DFT results

compound  symmetry  system  functional  remark  result
cyclo[CH(SiCl2)CHCHCHCH]* dissociating to (Cp)* + SiCl2* on the molybdenum/silicon-terminated tetragonal MoSi2(110) surface  -  -  harmonic transition-state theory on optB88-vdW//rev-vdW-DF2  the same calculation in rev-vdW-DF2 missed its lab check on barriers  log10 of the forward rate constant in s⁻¹ (200 °C) 4.0; log10 of the forward rate constant in s⁻¹ (300 °C) 5.9; log10 of the forward rate constant in s⁻¹ (400 °C) 7.3; log10 of the backward rate constant in s⁻¹ (300 °C, per site at unit coverages) 10.6
Ta4N5  I4/m  Mn migration by the interstitial mechanism  RPBE on r2SCAN geometries  -  magnetic moment of Mn (in the lowest state) 3.68 μB
La2Si2O7 with an amorphous structure  -  one H2 molecule, at one cell's bottleneck, in a ring of 2 La, 3 Si and 5 O atoms, centred 1.76 Å from the nearest atom of the undisturbed glass, closest contact H to O 1.96 Å, at the transition state  r2SCAN+rVV10  a learned potential made the glass; a structure isn't fully relaxed; the top is approximate, as no saddle converged  Bader charge of the molecule -0.02 e; bond length in the molecule 0.740 Å; largest displacement of an atom of the glass 0.52 Å; strain energy of the glass 0.39 eV
cubic strontium titanium trioxide  Pm-3m  Sc_Sr  DD-RSH-CAM  this method missed its lab check on levels  emission width at 300 K (hole capture at charge 0) 0.72 eV
S in place of one Si atom in the top plane of the Si-terminated C49-TiSi2(021) surface  -  axes a < c < b  rev-vdW-DF2  the real surface would probably be partly covered by its own adatoms  height of S above the clean surface's top atoms -0.09 Å; displacement of S from the lattice site 0.09 Å; distance from S to the nearest Si 2.32 Å; distance from S to the nearest Ti 2.61 Å; Bader charge of S -1.13 e; largest displacement of a host atom 0.10 Å
bare W(110)  -  C atom (bonded to H, 2 C and Ru, and to W of the surface) of intact adsorbed (2,4-dimethylpentadienyl)(ethylcyclopentadienyl)ruthenium, coverage 0.88 per nm²  r2SCAN ΔSCF on r2SCAN+rVV10 geometries  not checked against measurements; partly dissociated, with a bond stretched by over 18%  core-level C 1s binding-energy shift (relative to C bonded to H, 2 C and Ru in gaseous Ru(EtCp)(dmpd), 1.43, 1.43 and 2.19 Å from its heavy neighbours, after adding the adsorbate-free surface's work function) -0.12 eV; initial-state part of the C 1s shift (relative to C bonded to H, 2 C and Ru in gaseous Ru(EtCp)(dmpd), 1.43, 1.43 and 2.19 Å from its heavy neighbours, after adding the adsorbate-free surface's work function) 2.16 eV; final-state (screening) part of the C 1s shift (relative to C bonded to H, 2 C and Ru in gaseous Ru(EtCp)(dmpd), 1.43, 1.43 and 2.19 Å from its heavy neighbours, after adding the adsorbate-free surface's work function) -2.28 eV
interstitial Re in amorphous MoN  -  starting positions at the largest voids, after relaxation, mean over sites  DFT-r2SCAN  this method missed its lab check; a learned potential made the glass; the glass settled further at some sites; single hops understate the barrier to diffusion  barrier of the easiest single hop 1.27 eV; solution energy at the easiest hop's saddle (against bulk Re) 2.37 eV
amorphous-state AlF3  -  reaction Al* + 3 F* + CO(g) → Al vacancy + AlF3(CO)(g) at a top Al atom (originally bonded to 5 F), 1.39 nm² slab cell  RPBE//r2SCAN+rVV10  not checked against measurements; one site of one small amorphous model  overall reaction energy per atom removed 1.92 eV